- C30H26CuN4O4 (P-1): r2SCAN+rVV10 electric field gradient Vzz at Cu -5.86 ×10²¹ V/m², asymmetry parameter of the electric field gradient at Cu 0.71, Cu quadrupolar coupling constant CQ (absolute value) 31.2 MHz, highest pure quadrupole resonance frequency of copper 16.8 MHz
- NaVSi2O6 (C2/c): r2SCAN+U V quadrupolar coupling constant CQ (absolute value) 10.4 MHz, highest pure quadrupole resonance frequency of vanadium 2.23 MHz, electric field gradient Vzz at Si -3.05 ×10²¹ V/m², asymmetry parameter of the electric field gradient at Si 0.14
- Sr3Cu2Zn9 (Immm): r²SCAN E_f -0.19 eV/atom
- Mg3In13 (P4/mmm): r²SCAN bulk elastic modulus 44 GPa
- C8H8CdN6S2 (P21/c): r2SCAN + spin-orbit coupling spin-orbit-induced spin splitting in the valence band 0.00 meV, valence-band linear Rashba/Dresselhaus spin-splitting coefficient 0.00 eV Å, conduction band spin-splitting energy 0.00 meV, spin-splitting coefficient αCB 0.00 eV Å
- Ti3FeN (Cmcm): r²SCAN average volume per atom 12.6 Å3/atom
- SrZn3 (Pnma): r²SCAN interband contribution to ε2 at 0.5 eV 97, interband contribution to ε2 at 0.75 eV 63, interband contribution to ε2 at 1 eV 49, interband contribution to ε2 at 1.25 eV 38, interband contribution to ε2 at 1.5 eV 22, interband contribution to ε2 at 2 eV 13
- C20H10CoN12 (P-1): r2SCAN+rVV10 electron effective mass for density of states calculations 15 m_0, Nc at room temperature 1.4e+21 per cm³, splitting between the lowest CB and the next like-spin CB 1.40 eV, hole eff. mass 9.7 m_0, m*_DOS,h 6.1 m_0, effective valence band density of states (300 K) 3.8e+20 per cm³
- K2CdSb(SH)S3 (P-1): r2SCAN + spin-orbit coupling r²SCAN energy gap with spin-orbit interaction 3.06 eV
- Zr4RuIr3 (I4/mmm): r²SCAN density of states at the Fermi level with spin-orbit coupling 0.57 per eV per atom, E_coh (SOC) 6.77 eV/atom
- GdBiCuO4 (I4mm): r2SCAN+U+rVV10 E_f -2.08 eV/atom
- Mo4Co3 (P6/mmm): r²SCAN mean local plus induced spin moment per Co atom 1.6 Bohr magnetons
- PtP2O7 (P2_1/c): r2SCAN shifted to the HSE06 gap n∞ 1.90, ε∞ 3.62, n at 589 nm 1.96, optical birefringence (λ → ∞) 0.091, birefringence (λ = 589 nm) 0.113, Abbe number Vd 22
- Rb2CaCd2O4 (C2/m): r2SCAN shifted to the HSE06 gap index of refraction at 19° to the a-axis for a wavelength of 589 nm 1.87, nb(589 nm) 1.88, n at 589 nm along the indicatrix axis 59° from the crystallographic c axis 2.11
- CaTe2O5 (Pbcn): r²SCAN c-axis hole effective mass 0.47 m_0, hole effective mass along [100] 2.3 m_0, hole effective mass along b 3.0 m_0
- Tl5Te2I (I4/mcm): r2SCAN+rVV10 calculated lowest direct bandgap 0.64 eV, calculated band gap in the presence of spin-orbit coupling 0.40 eV
- C12H14MnN4O14 (P-1): r2SCAN+U+rVV10 conduction-band effective mass 19° off the ac-plane normal 1.1 m_0, electron effective mass along a direction 13° from [10−1] 3.9 m_0, electron effective mass along a direction 19° from [1−11] 12 m_0
- SrMnFeAs2 (I-4m2): HSE06 calculated lowest direct bandgap 0.71 eV
- SrLaMgIn (P4mm): r²SCAN plasma frequency 2.74 eV, vF,rms 3.84 ×10⁵ m/s, ρ·λ 27.3 ×10⁻¹⁶ Ω m², smallest intraband plasma frequency 2.43 eV, maximum plasma frequency 2.88 eV, ρλ along the most favorable axis 25.1 ×10⁻¹⁶ Ω m²
- Ni5CuGe2 (Pbam): r²SCAN plasma frequency 3.47 eV, vF,rms 3.57 ×10⁵ m/s, ρ·λ 15.9 ×10⁻¹⁶ Ω m², smallest intraband plasma frequency 3.21 eV, maximum plasma frequency 3.80 eV, ρλ along the most favorable axis 13.0 ×10⁻¹⁶ Ω m²
- CaTiAs2 (R-3m): r²SCAN Ti quadrupolar coupling constant CQ (absolute value) 8.50 MHz, highest pure quadrupole resonance frequency of titanium 1.82 MHz, electric field gradient Vzz at As -2.83 ×10²¹ V/m², asymmetry parameter of the electric field gradient at As 0.00, As quadrupolar coupling constant CQ (absolute value) 21.3 MHz, highest pure quadrupole resonance frequency of arsenic 10.7 MHz
- Ti2MnIr2ZnAl2 (P-4m2): r²SCAN interband contribution to ε2 at 0.5 eV 23, interband contribution to ε2 at 0.75 eV 12, interband contribution to ε2 at 1 eV 6.4, interband contribution to ε2 at 1.25 eV 14, interband contribution to ε2 at 1.5 eV 17, interband contribution to ε2 at 2 eV 22
- KNaReCl6 (P-31c): r2SCAN+rVV10 average Bader volume of K 21.5 Å³, average Bader volume of Na 9.2 Å³, average Bader volume of Re 13.4 Å³, average Bader volume of Cl 33.5 Å³
- Rb4Au2BiP (Amm2): r2SCAN+rVV10 energy above the convex hull 16 meV/atom, cohesive energy 2.64 eV/atom, density 5.86 g cm⁻³, DFT+SOC formation energy -0.500 eV/atom